When the (10-10) facet of Nb3CN2 (space group P-62m) (17.8 Å thick) is calculated with PET-OMAD-S (machine-learned potential), the surface formation energy is 2.72 J m⁻².